Calculated properties

LAK on r2SCAN geometries run on non-crystalline In–Ga–Zn oxide with [In]:[Ga]:[Zn] = 3:1:1, In atom (bonded to 6 O; 4.00 Å from the defect) at an O vacancy (charge 0; the missing O was bonded to 3 In and 1 Ga; nearest metals In at 2.1 Å, In at 2.1 Å, Ga at 2.2 Å, In at 2.4 Å and In at 2.6 Å) (remark: such values missed their lab check, which had only other elements; a learned potential made the glass; it may ionize in a larger cell) finished: ¹¹⁵In NMR quadrupolar coupling parameter C_Q = 254 MHz
transition-state theory on r2SCAN+rVV10 run on clean Cu(111) surface, tricarbonyl(trimethylenemethane)ruthenium adsorbed on a full inhibitor layer of CF3COOH (bound by CF3COOH → C2O2F3* + ½ H2; 6.1 per nm²), in-plane cell area 1.48 nm², pressure of the gas 10 Pa (remark: not checked against measurements; with estimated vibrations) finished: log10(equilibrium coverage) of the molecularly adsorbed species at 250 °C, as a fraction of sites and with reactions neglected = -11.2
r2SCAN + Landauer transport run on intergranular O in bcc Mo (Σ19 (116)[11̄0] symmetric tilt boundary), interstitially segregated, 1.63 solute atoms per square nanometre (remark: this method missed its lab check on pure metals' clean boundaries; may not be converged) finished: solute-induced increase in specific grain boundary resistance = 0.085 fΩ m², Sharvin-corrected specific resistance = 0.936 fΩ m², electron reflection coefficient R (mean) = 53.6 %, Landauer conductance divided by cross-sectional area = 0.5729 ×10¹⁵ S/m²
r2SCAN+rVV10 run on anatase TiO2, (101) film at +1% biaxial strain, space group C2/m, the ideal anatase cell's axes (remark: not checked against measurements; from finite fields, so perhaps 2-3% low) finished: clamped-ion permittivity ε∞,a = 6.22, clamped-ion permittivity along the b axis = 6.04, ε∞ along c = 5.74
HSE06 on r2SCAN geometries run on non-crystalline In-Ga oxide of metal composition In:Ga = 1:2, In atom (neighbours O at 2.07, 2.10, 2.11, 2.20 and 2.30 Å; nearest metal Ga at 3.10 Å; 2.27 Å from the defect) at an O vacancy (charge +1; the missing O was bonded to 1 In and 2 Ga; nearest metals Ga at 1.8 Å, Ga at 2.0 Å, In at 2.3 Å, In at 3.3 Å and Ga at 3.5 Å) (remark: a learned potential made the glass; it may ionize in a larger cell; this form is never the stable one in HSE06) finished: s contribution to the local spin moment in the PAW sphere = 0.008 electrons, p-projected spin density integrated over the atomic PAW sphere = 0.004 electrons, local d spin magnetization in the PAW sphere = 0.003 electrons
transition-state theory on rev-vdW-DF2//r2SCAN+rVV10 run on a-HfO₂ with a surface OH coverage of 6.7 per nm², reaction [C6H6N]* + Ru(EtCp)2 → EtCp* + [C6H6N]Ru(EtCp) (Ru(EtCp)2 = bis(ethylcyclopentadienyl)ruthenium) at a full inhibitor layer of aniline (bound by aniline + OH* → C6H6N* + H2O; 4.2 per nm²), in-plane cell area 1.19 nm², pressure of the gas 10 Pa (remark: not checked against measurements; from a constrained structure, not a true saddle; one patch of a glass that a learned potential made; with estimated vibrations) finished: log10 of the rate constant from the adsorbed state in s⁻¹ at 250 °C = -42.9
r2SCAN+rVV10 run on amorphous SiO2 with 4.1 OH per nm², band of the antisymmetric Si-C stretch of CH3 bonded to Si (mixed with the rock of CH3 bonded to Si; skeletal bend at Si bonded to two C, N and O; one mode per cell) at the reacting site before the step O-H* + O-SiMe2(NMe2)* → (O)2SiMe2* + HNMe2 (earlier: SiMe2(NMe2)2 binds at O-H and loses NMe2 as HNMe2), 1.5 nm² cell (remark: one small patch, and a learned potential made the glass) finished: mean length of the bonds involved in the stretch = 1.852 Å, k∥ (Cartesian, interatomic, along the bond) = 15.6 eV/Å², contribution of the assigned motion to the band = 45 %
ωB97M-V//ωB97X-D3(BJ) run on gas-phase abstraction Rh(C2H4)2(acac) + H → Rh(CH3C(O)CHC(CH2)O)(C2H4)2 + H2, acac: acetylacetonate (remark: this method missed its lab check on activation energies) finished: enthalpy barrier at 298 K with respect to the free reactants on the doublet potential energy surface = 29.6 kJ mol⁻¹
HSE06 on r2SCAN+rVV10 geometries run on a 4-layer stack of MoS2 in AbA BcB CaC AbA stacking, sites lettered from the bottom, anions in capitals, in an applied vertical field D/ε0, positive upward, atoms held fixed (remark: not checked against measurements) finished: theoretical electronic band gap with a field of -2 V/nm applied = 1.220 eV, theoretical electronic band gap with a field of 0 V/nm applied = 1.478 eV, theoretical electronic band gap with a field of 2 V/nm applied = 0.983 eV
B2GP-PLYP-D3(BJ)//ωB97X-D3(BJ) run on neutral N loss channel in DEA to gaseous CH₂FCN leaving CH₂FC⁻ as a loosely bound complex, parent molecule: fluoroacetonitrile (remark: not checked against measurements) finished: 0 K thermochemical limit for the reaction = 4.29 eV
PBEsol on rescaled r2SCAN geometries run on Al₃Sc [Pm3̄m], bound Ar–vacancy pair, with the vacancy on the Al site, (remark: not checked against measurements; the small cell strains the interstitial, raising its energy) finished: log10 of the vacancy concentration per host atom required to trap 50% of the Ar at 100 °C = -53.7, log10 of the vacancy concentration per host atom required to trap 50% of the Ar at 400 °C = -29.7, log10 of the vacancy concentration per host atom required to trap 50% of the Ar at 800 °C = -18.6
harmonic transition-state theory on rev-vdW-DF2 run on the reaction Al(CH3CH(CH2)CH3)2(CH3O)* → Al(CH3CH(CH2)CH3)2* + CH3O* on Al-terminated Al3Ta(110) (remark: this method missed its lab check on barriers) finished: log10 of the reverse rate constant in s⁻¹ at 300 °C, per site at unit coverages = 9.8, log₁₀ of the surface reaction probability per collision from the gas phase at 300 °C = 0.0
rev-vdW-DF2 run on O₂ incorporated substitutionally on the selenium sublattice of a free-standing InSe monolayer (remark: not checked against measurements) finished: E_form (neutral, O₂(g) and Se(s) reservoirs) = -2.92 eV
r2SCAN ΔSCF on r2SCAN+rVV10 geometries run on clean TiN(100) surface, F atom (bonded to Ti of the surface; one of 3 alike) of reacted NF3 (split into N (on N and Ti) and 3 × F (on Ti)), surface coverage 0.86 nm⁻² (remark: its lab check passed, but had no case like this; other products may be lower) finished: F 1s XPS peak position on a Fermi-referenced binding-energy scale calibrated with one measured line = 683.96 eV
ωB97X-D3(BJ) run on gas-phase oxidative addition Ru(tmm)(CO)2 + HI → RuH(tmm)I(CO)2, tmm: trimethylenemethane (remark: a species has a lower, rearranged form; a species is a high-lying triplet, not what would really form) finished: iodine–hydrogen distance across the broken bond in the product = 3.37 Å, MBO(I···H) for the cleaved bond in the product = 0.00, length of the new ruthenium–iodine bond in the reaction product = 2.61 Å, Mayer bond order of the product's new ruthenium–iodine bond = 1.00, length of the new ruthenium–hydrogen bond in the reaction product = 1.59 Å, Mayer bond order of the product's new ruthenium–hydrogen bond = 0.85
r2SCAN on HSE06 geometries run on tetragonal SrTiO₃ [I4/mcm], V_Sr–V_O pair, charge +1, spin 1/2, on the O site with 4 Sr and 2 Ti at a mean 2.49 Å, about C1 symmetry, nucleus: Sr with 11 O at 2.58 to 2.82 Å, 2.58 Å from the atom with the most spin (remark: this charge is never the stable one; some of the distortion may be the host's own; the isotropic part lacks core polarization) finished: isotropic ⁸⁷Sr hyperfine coupling constant = 5.88 MHz, ⁸⁷Sr anisotropic hyperfine coupling b (A∥ = a + 2b) = -0.40 MHz
r2SCAN-D4//ωB97X-D3(BJ) run on gaseous GeBr3, name: tribromogermyl radical (remark: not checked against measurements) finished: VIE = 9.06 eV, adiabatic ionization potential = 8.20 eV, vertical electron affinity (VEA) = 2.89 eV, adiabatic electron affinity (EA_a) = 3.71 eV, vertical detachment energy of the anion = 4.17 eV
DFT (r2SCAN) run on wurtzite AlN doped with 4.17% B on the cation sites, (0001) film biaxially strained by +3%, one Al₄₆B₂N₄₈ SQS, P reversal in 48 f.u., lowest path found, path unconstrained (remark: not checked against measurements) finished: switching barrier Eb = 72.4 meV per formula unit
harmonic transition-state theory on RPBE//rev-vdW-DF2 run on elementary step *SiI₃OC(CH₃)(CHC(CH₃)(O)) → *SiI₂OC(CH₃)(CHC(CH₃)(O)) + *I over Ru/Si-terminated RuSi(110) (CsCl type) (remark: a lower, chelated state may have been missed; it probably has a faster way to split; the reactant is unbound in this method, so this means little) finished: lg(k_fwd/s⁻¹) at 200 °C = 10.6, lg(k_fwd/s⁻¹) at 300 °C = 10.9, lg(k_fwd/s⁻¹) at 400 °C = 11.2
RPBE ΔSCF on r2SCAN+rVV10 geometries run on clean Ir(111) surface, surface Ir atom (bonded to 9 Ir, and to P of the adsorbate; 0.1 Å above the adsorbate-free surface's top heavy atom; one of 3 alike) beside reacted PCl3 (split into ClP (on Ir) and 2 × Cl (on Ir)), surface coverage 0.98 nm⁻² (remark: its lab check passed, but had no case like this; other products may be lower) finished: Ir 4f7/2 XPS peak position on a Fermi-referenced binding-energy scale calibrated with one measured line = 60.54 eV, Ir 4f7/2 relative binding energy (substrate line set to zero) = -0.27 eV
HSE06 + Boltzmann transport with a constant mean free path run on Zr₅Sn₃Se [P6₃/mcm], r2SCAN-optimized geometry (remark: not checked against measurements) finished: three-axis average of the transverse orbital MR at a field-mean free path product of 100 T nm = 2.8 %, three-axis average of the transverse orbital MR at a field-mean free path product of 1000 T nm = 77 %, relative resistivity change from orbital motion in a longitudinal magnetic field, averaged over three axes at Bℓ = 100 T nm = 1.2 %, relative resistivity change from orbital motion in a longitudinal magnetic field, averaged over three axes at Bℓ = 1000 T nm = 28 %
DLPNO-CCSD(T)/CBS//B3LYP-D4 plus ωB97M-V/SMD solvation run on the aqueous reaction HF + SiF3(OB(OH)2) → SiF4 + B(OH)3, undissociated molecules at 1 mol/L in pure water, no explicit solvent (remark: ωB97M-V favors borates' fluorination far too much, to judge by measurements; the continuum hydrates HF too weakly) finished: Gibbs free energy of reaction at 25 °C = -27.9 kJ mol⁻¹
DFT (PBEsol) run on hexagonal La₂O₃ [P3̄m1], V_La–Sn_La pair, lowest-energy structure on the migration pathway (remark: a rival form or path lies close; depends on the cell's size; not checked against measurements) finished: relaxation volume of the defect with charge -2, electron chemical potential at the VBM = 0.9 Å^3, ΔV_rel (q = -2, EF = EC) = 0.2 Å^3
r2SCAN+rVV10 on rescaled rev-vdW-DF2 geometries run on CoSi₂(110) slab with one I atom substituted at the Si site 3.8 Å below its Co/Si-terminated surface (remark: the same calculation in rev-vdW-DF2 missed its lab check on pure metals) finished: reaction energy for substituting I for Si, consuming HI(g) and yielding ½ H₂(g) and Si(s) = 3.82 eV
HSE06-D3(BJ)//r2SCAN+rVV10 run on NiCl2(10-14), ligand transfer Cl* + Al(CH3)3 → CH3* + AlCl(CH3)2, which hands CH3 to a top Ni atom (originally bonded to 5 Cl), 1.44 nm² cell (remark: not checked against measurements) finished: adsorption energy before reaction (negative if bound) = -1.17 eV
DFT (r2SCAN) run on an interstitial O2 molecule in amorphous In-Ga-Zn oxide (In:Ga:Zn = 5:1:3) (remark: a learned potential made the glass; not checked against measurements, and a related check on crystals missed) finished: standard deviation σ of the (0/-1) transition energy level over sites adjoining voids = 0.31 eV, standard deviation σ of the (-1/-2) transition energy level over sites adjoining voids = 0.24 eV
r2SCAN+rVV10//rev-vdW-DF2 run on splitting of adsorbed OH into hydrogen and oxygen adatoms on the aluminum-terminated (110) face of gamma-phase TiAl (remark: not checked against measurements; the slab's lower magnetic state isn't used) finished: ΔEr (each adsorbed species calculated separately) = -1.39 eV
ωB97M-V/SMD//B3LYP-D4 run on aqueous cleavage of the Ge-N bond of Ge(OH)3-NHGeH3 (a cluster model of germanium oxynitride) by H3PO4, microsolvated by 3 extra waters, 1 mol/L etchant, associative route (remark: this method missed its lab check) finished: Gibbs energy change ΔG for forming the prereaction complex from the separated reactants at 25 °C = -2.4 kJ mol⁻¹, Gibbs free energy of the first transition state (Ge-O bond formation) relative to the separated reactants at 25 °C = 4.6 kJ mol⁻¹, G_rel of the intermediate (adduct, 25 °C, separated reactants as reference) = -29.7 kJ mol⁻¹, ΔG‡(TS2) with respect to the separated reactants for Ge–N bond scission at 25 °C = 14.8 kJ mol⁻¹, G_rel of the product complex (25 °C, reference: infinitely separated reactants) = -35.2 kJ mol⁻¹
ωB97M-V//ωB97X-D3(BJ) run on the gas-phase dissociation Nb(NMe2)3⁻ → Nb(NMe2)2 + NMe2⁻ (remark: not checked against measurements; a ground state's spin is unsure) finished: 0 K dissociation energy = 3.13 eV
HSE06-D3(BJ)//r2SCAN+rVV10 run on amorphous Si₃N₄ with surface densities of 4.3 NH₂ and 4.3 NH per nm², reaction N-H* + BuCCH → N-(BuCCH·H)* (BuCCH = 1-hexyne), 1.16 nm² of surface per supercell (remark: r2SCAN+rVV10 missed its lab check on barriers; its edge-sharing tetrahedra may be unusually reactive; one patch of a glass that a learned potential made; the slab has a lower form) finished: Ea from the adsorbed state = 1.84 eV, TS energy relative to separated reactants = 0.97 eV
r2SCAN with half a core hole run on InGaZnO₄ in a low-density amorphous state at 5.24 g/cm³, O atom (neighbours Zn at 1.93 Å (which has 4 O), In at 2.10 Å (6 O), Zn at 2.11 Å (5 O), In at 2.16 Å (5 O)), quenched, defect-free, sample ID 2, 1 eV broadening applied, energy calibrant: measured ZnO peak (remark: not checked against measurements; a learned potential made the glass) finished: X-ray absorption cross-section σ at O K-edge peak 1 of 3 = 1.00 Mb, O K-edge XANES peak height (absolute cross section, 2nd of 3 peaks) = 1.06 Mb, O K-edge NEXAFS cross section at the 3rd of 3 maxima = 0.93 Mb
DFT (r2SCAN) run on F occupying the oxygen site in amorphous 1:2:1 In-Ga-Zn oxide, defect charge +1, fluoride anion with Zn–F bonds of 2.00 Å, 2.04 Å and 2.13 Å (remark: a learned potential made the glass) finished: highest harmonic vibrational frequency of the defect atoms (host fixed) = 357 cm-1, Bader charge on that F atom = -0.79 e